First-principles data

- amorphous Hf16.67Si16.67O66.67 (at.%), Ag-for-Hf substitution (AgHf): HSE (remark: this method missed its lab check; a learned potential made the glass; only 3 of 6 sites gave a value) standard deviation of the vertical -1 → 0 trap level above the valence band edge, taken over sites 0.33 eV
- melt-quenched amorphous InGaZnO4, Sr_Zn: HSE (remark: this method missed its lab check; a learned potential made the glass; only 2 of 6 sites gave a value) standard deviation of the vertical +1 → 0 trap level above the valence band edge, taken over sites 0.38 eV
- amorphous Si40N40O20 (at.%), F-for-O substitution (FO): HSE (remark: this method missed its lab check in oxides; a learned potential made the glass) standard deviation of the vertical 0 → +1 trap level above the valence band edge, taken over sites 0.48 eV
- amorphous SiO2, Te on Si's site: HSE (remark: this method missed its lab check; a learned potential made the glass; HSE06 spreads holes too much in silica; often inside a band) standard deviation of the vertical 0 → -1 trap level above the valence band edge, taken over sites 0.24 eV